Hg$_{2}$GeSe$_{4}$ (I$\bar{4}$, #82) / r2SCAN / heavier-carrier mean m*: 0.73 m₀
Ca3Sb2 (P-3m1) / r2SCAN / heavier-carrier mean m*: 0.72 m₀
Sn$_{3}$(BO$_{3}$)$_{2}$ (R$\bar{3}$c, #167) / r2SCAN+rVV10 / heavier-carrier mean m*: 3.21 m₀ / ⟨m*⟩(heavier carrier)/⟨m*⟩(lighter carrier): 1.72
2H-LiTaS$_{2}$ / r2SCAN / heavier-carrier mean m*: 0.57 m₀
triclinic KCdGeAs2 (#2) / r2SCAN+rVV10 / heavier-carrier mean m*: 0.90 m₀
RbICl$_{2}$ (Pnma, #62) / r2SCAN+rVV10 / heavier-carrier mean m*: 3.82 m₀ / ⟨m*⟩(heavier carrier)/⟨m*⟩(lighter carrier): 1.45
NaCaIBr$_{2}$ (Cmcm, #63) / r2SCAN+rVV10 / heavier-carrier mean m*: 1.02 m₀ / ⟨m*⟩(heavier carrier)/⟨m*⟩(lighter carrier): 1.19
CaGeS$_{2}$ (P2$_{1}$/m, #11) / r2SCAN / heavier-carrier mean m*: 0.34 m₀
Na2TeO3 (P21/c) / r2SCAN+rVV10 / heavier-carrier mean m*: 1.59 m₀ / ⟨m*⟩(heavier carrier)/⟨m*⟩(lighter carrier): 2.08
PbS (Immm, #71) / r2SCAN / heavier-carrier mean m*: 0.41 m₀
RbCl3 (R-3m) / r2SCAN+rVV10 / heavier-carrier mean m*: 4.26 m₀ / ⟨m*⟩(heavier carrier)/⟨m*⟩(lighter carrier): 3.07
SrCa$_{2}$Sb$_{2}$ (P$\bar{3}$m1, #164) / r2SCAN+rVV10 / heavier-carrier mean m*: 0.66 m₀
Sr$_{2}$GaNbO$_{6}$ (I4/m, #87) / r2SCAN+rVV10 / heavier-carrier mean m*: 1.87 m₀ / ⟨m*⟩(heavier carrier)/⟨m*⟩(lighter carrier): 1.01
Cu$_{2}$CdSiSe$_{4}$ (Pmn2$_{1}$, #31) / r2SCAN / heavier-carrier mean m*: 0.83 m₀
KBa2SbO (P4/mmm) / r2SCAN+rVV10 / heavier-carrier mean m*: 0.34 m₀
Na$_{2}$AgSbS$_{3}$ (Cm, #8) / r2SCAN / heavier-carrier mean m*: 0.88 m₀ / ⟨m*⟩(heavier carrier)/⟨m*⟩(lighter carrier): 1.44
PbIn$_{2}$Se$_{4}$ (Cccm, #66) / r2SCAN+rVV10 / heavier-carrier mean m*: 1.03 m₀
MgCd$_{2}$P$_{2}$ (P$\bar{3}$m1, #164) / r2SCAN / heavier-carrier mean m*: 0.54 m₀